Ti(CH3)Cl3(ads) → TiCl3(ads) + CH3(ads) on the Al-terminated (110) surface of Al3Ti at a CH3 precoverage of 7.1 nm⁻², periodic surface cell of 1.4 square nanometres by harmonic transition-state theory on r²SCAN+rVV10//rev-vdW-DF2 (remark: the same calculation in rev-vdW-DF2 missed its lab check on clean surfaces' barriers; an adsorbed state may be short-lived; the layer has a lower arrangement that the search missed; the saddle has no imaginary mode on a rigid slab; the program warned about an electronic state; the search may have missed a lower arrangement of the layer; the layer is metastable; a lower path may have been missed; may be too fast, as any rise to the separated fragments isn't counted) => log10 of the forward rate constant in s⁻¹ at 200 °C -1.0, log10 of the forward rate constant in s⁻¹ at 300 °C 1.3, log10 of the forward rate constant in s⁻¹ at 400 °C 2.9
P42/nmc-phase HfO2 whose cation sites are 6.25% Nd and whose O sites are 1.56% vacant, the vacancies compensating the dopant, in-plane lattice fixed to the polar phase's (111) plane at 0% biaxial strain, most stable orientation of this phase, one Hf30Nd2O63 special quasirandom structure by r²SCAN+rVV10 (remark: this method missed its lab check; the tetragonal cell is distorted, and is tetragonal only on average) => relative energy (polar Pca2_1 film = 0) 31.2 meV per formula unit
reaction Ru(dmbd)(CO)3* → Ru(CH3C(CH2)C(CH2)CH2)(CO)3* + H* on Al-terminated RuAl(100) precovered with 1.9 CH3CH(CH2)CH3 per nm², 1.61 nm² cell, dmbd: 2,3-dimethylbutadiene by harmonic transition-state theory on rev-vdW-DF2 (remark: this method missed its lab check on clean surfaces' barriers; DFT didn't follow the whole path; may be too fast, as any rise to the separated fragments isn't counted) => log10 of the forward rate constant in s⁻¹ at 200 °C 0.2, log10 of the forward rate constant in s⁻¹ at 300 °C 2.2, log10 of the forward rate constant in s⁻¹ at 400 °C 3.6
solid-phase VF5, chain structure, space group Pnma, 8 formula units per primitive cell by rev-vdW-DF2 => frequency of the lowest optical mode at the Γ point 9 1/cm
otherwise clean InAs(110) surface, reaction SiH3* → SiH2* + H* (decomposition of an adsorbed fragment; the group's H moves to a surface In atom that is two bonds from its site, and its Si atom bonds to a surface As atom that is bonded to its site) at two bonded surface atoms (In-SiH3 and As-H), 1.57 nm² simulation cell by r²SCAN+rVV10 => zero-point correction to the activation barrier -0.05 eV, zero-point correction to ΔE_rxn -0.03 eV
clean (111) surface of iridium, band of the antisymmetric C-H stretch of CH3 bonded to Si (4 modes per cell) at the reacting site after the step SiMe3* → SiMe2* + Me* (earlier: SiMe3(NMe2) dissociates at its bond to NMe2), slab model with a cell area of 1.0 nm² by r²SCAN+rVV10 (remark: such values missed their lab check in r2SCAN+rVV10; the product may have lower forms) => intensity-weighted mean harmonic frequency 3060 1/cm, Morse-corrected vibrational frequency 2924 1/cm, ω_harm (D in place of H) 2264 1/cm
the reactant complex of the gas-phase protolysis RuOF4 + CH3OH → RuO(CH3O)F3 + HF, singlet by r²SCAN-D4//ωB97X-D3(BJ) (remark: not checked against measurements) => relative enthalpy at 298 K (vs. separated reactants) -64.6 kJ mol⁻¹
gallium nitride (GaN), (Cd_{Ga}–Mn_{Ga}) defect complex, charge -1, spin 2, about Cs symmetry, nucleus: Cd with 4 N at 2.17 to 2.22 Å, part of the defect, 3.1 Å from the atom with the most spin by DD-PBE0 on HSE06 geometries => atomic spin population (Voronoi partitioning) 0.002 electrons
surface reaction W(CH3)6* + O* ⟶ W(CH2)(CH3)5* + OH* on the W(110) slab by harmonic transition-state theory on RPBE//rev-vdW-DF2 => log10(k_f/s⁻¹) at 200 °C, per site at unit coverages -1.2, log10(k_f/s⁻¹) at 300 °C, per site at unit coverages 1.1, log10(k_f/s⁻¹) at 400 °C, per site at unit coverages 2.7, log10 of the reverse rate constant in s⁻¹ at 300 °C, per site at unit coverages -2.4
zinc blende SiGe (F-43m), point defect Ag_{Si}, ordered alloy, total magnetic moment 2 μB for q = +1 and 1 μB for q = 0 by hybrid DFT (HSE06) (remark: the spin is unsure) => mass-weighted atomic displacement between the relaxed +1 and 0 charge states 1.55 amu^½ Å, largest shift in atomic position between the relaxed +1 and 0 charge states 0.07 Å
molybdenum nitride (MoN) (Pnma), In solute, chemical potentials bounded by the elemental phases or spontaneous vacancy formation, competing compounds not considered by DFT (r2SCAN) (remark: this method missed its lab check; the perfect host can distort, which makes this less sure; this route is in doubt) => Q (V_Mo mechanism, equilibrium, Mo-rich, from the most stable site) 3.29 eV, activation energy for Mo-vacancy-mediated diffusion at equilibrium under N-rich conditions, referenced to the most stable site 2.27 eV
the reaction Co(CO)3(NO)(g) + 2 SiH2Cl2(g) → CoSi2(s) + 3 CO(g) + NO(g) + 4 HCl(g) by ωB97M(2) with measured sublimation enthalpies and rev-vdW-DF2's formation energy of the solid (remark: the same calculation in ωB97M-V missed its lab check) => heat of reaction at 298 K (ΔH) 5.63 eV
fluorinated (-111) face of monoclinic-phase HfO2 carrying 18.3 fluorine atoms per square nanometer, F atom (bonded to B; one of 2 alike) of intact adsorbed BF3, surface coverage 0.76 nm⁻² by r²SCAN ΔSCF on r²SCAN+rVV10 geometries (remark: its lab check passed, but had no case like this; the surface is metastable, as it has a lower form; a bond of the surface opens) => F 1s binding energy (referenced to the vacuum level of the adsorbate-free surface, calibrated to one measured line) 692.76 eV
monoclinic ZrO2, (Nb_{Zr}–v_{O}) defect complex, charge -2, spin 1/2, on the O site with 4 Zr at a mean 2.21 Å, about C1 symmetry, nucleus: Zr with 6 O at 2.02 to 2.35 Å, 3.13 Å from the atom with the most spin by PBEsol on HSE06 geometries => atomic spin population (Voronoi partitioning) -0.004 electrons
monoclinic Hf0.5Zr0.5O2, space group P21/c, doped with gadolinium (6.25% of cation sites) and containing 1.56% compensating oxygen vacancies, in-plane lattice fixed to the polar phase's (001) plane at +2% biaxial strain, most stable orientation of this phase, one Hf15Zr15Gd2O63 special quasirandom structure by HSE06 on r²SCAN+rVV10 geometries (remark: not checked against measurements; 4f levels left out) => highest occupied energy level vs. that of the ferroelectric Pca2_1 film, aligned on the anions 0.10 eV, conduction band edge relative to that of the polar Pca21 film, with levels aligned at the anions 0.53 eV
amorphous In-Ga-Zn oxide (In:Ga:Zn = 1:4:1), Ga atom (bonded to 4 O; 3.45 Å from the defect) at an O vacancy holding one H (charge +1; as H on metal; the missing O was bonded to 1 In and 2 Ga; nearest metals Ga at 1.8 Å, Ga at 1.9 Å, In at 2.4 Å, Ga at 3.2 Å and Ga at 3.5 Å) by DFT (r2SCAN) (remark: not checked against measurements; a learned potential made the glass; without the cell's charged background, about 0.2 eV higher per unit of positive charge; with the core hole its sign may differ) => initial-state gallium 1s core-electron binding energy minus its mean value in the film without defects 0.25 eV, initial-state Ga 1s core-level binding energy shift relative to the same atom in the defect-free structure 0.00 eV
the reaction CCHCHCHCHC* → CCHCHCHCC* + H* on Pt(111) by rev-vdW-DF2 (remark: this method missed its lab check) => forward activation barrier from the adsorbed reactant 1.27 eV
amorphous Al2O3 on amorphous InGa3Zn2O8, interstitial O (charge -2; 2.8 Å into the amorphous Al2O3 from the interface; nearest its centre are O at 0.0 Å, Al at 1.8 Å and Al at 1.9 Å) in a stack by PBEsol on HSE06 geometries (remark: atoms' shifts narrowly missed their lab check; one small model of the interface; includes a wider rearrangement of the stack) => defect-induced Al 2p core-level binding-energy shift without final-state effects, for an individual atom 1.8 Å from the defect centre -1.38 eV, initial-state contribution to the defect-induced Al 2p binding-energy shift ΔE_B of an individual atom 1.9 Å from the defect center (algebraically lower of 2 distinct shifts at that distance) -1.17 eV, initial-state ΔBE(Al 2p) due to the defect (single atom, higher ΔBE of 2 site types 1.9 Å from defect center) -1.07 eV, defect-induced O 1s core-level binding-energy shift without final-state effects, for an individual atom 2.4 Å from the defect centre -1.68 eV, defect-induced ΔE_B(O 1s) (initial state, averaged over 2 atoms 2.5 Å from the defect center, lower of 2 distinct values there) -1.48 eV, initial-state ΔBE(O 1s) due to the defect (single atom, higher ΔBE of 2 site types 2.5 Å from defect center) -1.10 eV
the gas-phase protolysis Nb(OH)2F3 + H2O → Nb(OH)3F2 + HF by ωB97X-D3(BJ) => molar reaction entropy Δ_rS at T = 298 K and p = 1 bar -8.2 J/(mol K), zero-point energy difference (products minus reactants) -1.4 kJ mol⁻¹
adsorbate-free InN(10-10), reaction NH2N(CH3)2(g) → NH2* + N(CH3)2* (dissociative adsorption; NH2 goes to the In atom and N(CH3)2 to the N atom) at two bonded surface atoms (bare In and bare N), 1.61 nm² simulation cell by transition-state theory on rev-vdW-DF2//r²SCAN+rVV10 (remark: r2SCAN+rVV10 missed its lab check on barriers; a carrier lies partly on the slab's underside; a higher saddle may lie on the way) => log10 of the reaction rate per free site in s⁻¹ from the gas at 1 Torr and 400 °C -2.8, log10 of the reaction rate per free site in s⁻¹ from the gas at 1 Torr and 550 °C -2.2, log10 of the reaction rate per free site in s⁻¹ from the gas at 1 Torr and 700 °C -1.8, lg(k/s⁻¹), adsorbed state → TS, at 400 °C -2.7, lg(k/s⁻¹), adsorbed state → TS, at 550 °C 0.2, lg(k/s⁻¹), adsorbed state → TS, at 700 °C 2.2
vitreous Hf2Si2O5N2, one N2 molecule, diffusion bottleneck in a single cell, its center 1.81 Å from the closest atom of the guest-free glass, closest contact d(N–Hf) = 2.11 Å by r²SCAN on r²SCAN+rVV10 geometries (remark: not checked against measurements; a learned potential made the glass; bonds of the glass change; for the intact gas, which may also react with the glass) => permeation barrier (highest point on the lowest-barrier path through the glass, relative to the free gas) 4.27 eV, E_TS − E_min for diffusion (TS: highest point of the easiest path through the glass, min: lowest-energy site) 3.02 eV
Ge(110), with one F on each top Ge atom, etch step (*Ge)(*GeF)GeF2 + H(g) → (*GeF)GeHF2 + *Ge• (H• breaking the Ge-Ge back bond; once the site has reacted with 1 F2), 1.36 nm² cell by r²SCAN+rVV10 => ZPVE correction to ΔE_rxn (product relative to separated reactants) 0.20 eV
sapphire (Al2O3), (Ga_{Al}–v_{O}) defect complex, charge -1, spin 1/2, about C1 symmetry, nucleus: Al with 5 O at 1.87 to 2.02 Å, 2.59 Å from the atom with the most spin by hybrid DFT (HSE06) => ²⁷Al nuclear quadrupole coupling constant (NQCC) -7.73 MHz, electric field gradient asymmetry parameter 0.26, atomic spin population (Voronoi partitioning) 0.232 electrons, integrated s spin density inside the atomic PAW sphere 0.064 electrons, integrated p spin density inside the atomic PAW sphere 0.056 electrons, d-orbital spin population in the atom's PAW sphere 0.011 electrons
Al-N acid hydrolysis TS with H3O⁺ in water, AlCl2(H2O)-NH2 cluster model of AlN, 3 further explicit waters, etchant at 1 mol/L, hydrolysis; at this point: Al-N breaks and H transfer by ωB97M-V/SMD//B3LYP-D4 => WBI of the Al–N bond to the leaving group 0.11, IAO-derived charge of the aluminum center 1.22 e, q_IAO(leaving N) -0.84 e